Simulation summary

Within hybrid DFT (HSE06), the hexagonal Zr2CoGa3(10-10) surface in P63/mmc, hexagonal (13.5-Å-thick slab) (remark: doubtful: it includes the strain energy of another functional's geometry) is found to have a surface energy of 1.62 J/m².
Within r²SCAN+SOC, the (110) surface of Ta5Ru3 in P4/mmm (11.2 Å film) (remark: doubtful: it includes the strain energy of another functional's geometry) is found to have a surface energy of 2.51 J/m².
Within MACE-MPA-0 (machine-learned potential), the (0001) surface of TaSn2 in P6222 (4.9 Å film) is found to have a surface energy of 0.98 J/m².
the hexagonal Ru3Co(10-10) surface in P63/mmc, hexagonal (9.1-Å-thick slab) was studied in DFT (r2SCAN) (remark: doubtful: it includes the strain energy of another functional's geometry), where its surface energy equals 2.79 J/m².
Within MACE-MPA-0 (machine-learned potential), the (0001) surface of Ti2Pd2Sn in R-3m (4.7 Å film) is found to have a surface energy of 1.30 J/m².
Within DFT (r2SCAN), the orthorhombic ZrNiGe(001) surface in Pnma, orthorhombic (10.9-Å-thick slab) is found to have a surface energy of 2.47 J/m².
the hexagonal Zr4InGeN2(11-20) surface in P-6m2, hexagonal (4.9-Å-thick slab) was studied in DFT (PBEsol), where its surface energy equals 1.83 J/m².
the orthorhombic Sr2Bi3(001) surface in Pnna, orthorhombic (9.9-Å-thick slab) was studied in PET-MAD-S 1.6 (machine-learned potential) (remark: doubtful: the cells may differ in a second way, such as a distortion that only some of them made, so their differences needn't come from the stated change), where its surface energy equals 0.65 J/m².
the tetragonal GeTe(001) surface in P4/m, tetragonal (9.9-Å-thick slab) was studied in DFT (r2SCAN), where its surface energy equals 0.34 J/m².
Within DFT (r2SCAN), the tetragonal Zr2AgAl2(100) surface in P4/mbm, tetragonal (16.6-Å-thick slab) is found to have a surface energy of 1.88 J/m².
the orthorhombic PtAu3(110) surface in Pmmm, orthorhombic (4.6-Å-thick slab) was studied in PET-OMat-S (machine-learned potential), where its surface energy equals 0.90 J/m².
Within DFT (r2SCAN), the (11-20) surface of CoPtNiAl in R3m (6.7 Å film) (remark: doubtful: it includes the strain energy of another functional's geometry) is found to have a surface energy of 1.65 J/m².